We ran ωB97M-V//ωB97X-D3(BJ) on the gas-phase dissociative ionization e⁻ + WO2(NMe2) → WO2 + NMe2⁺ + 2 e⁻ (remark: not checked against measurements; spin-contaminated; a ground state's spin is unsure; the ion is taken intact, though it has a lower isomer) and found that its thermodynamic threshold energy at 0 K is 13.13 eV.
When C at the coincidence interface of Mo(110) with β-Si3N4(0001) (most stable site, one solute atom per 1.05 nm², matched at 15:2 surface cells, rotated by 19.5°, Si3N4 strained by 3.6% and 1.5%) is calculated with r²SCAN (remark: an idealized interface, with no sites tried inside the Si3N4), the d$_{min}$(C-Mo) at the C solute is 1.96 Å, the Bader charge of solute C is -1.41 e and the V$_{Voronoi}$ of the C solute is 10.7 Å³.
When the gas-phase dissociative electron attachment e⁻ + ZnMe2(PH3) → ZnMe(PH3) + CH3⁻ is calculated with B2GP-PLYP-D3(BJ)//ωB97X-D3(BJ) (remark: not checked against measurements), the thermodynamic threshold energy at 0 K is 3.14 eV.
When the gas-phase dissociative electron attachment e⁻ + SiMeI → SiI⁻ + CH3 is calculated with r2SCAN-D4//ωB97X-D3(BJ) (remark: not checked against measurements), the thermodynamic threshold energy at 0 K is 1.15 eV.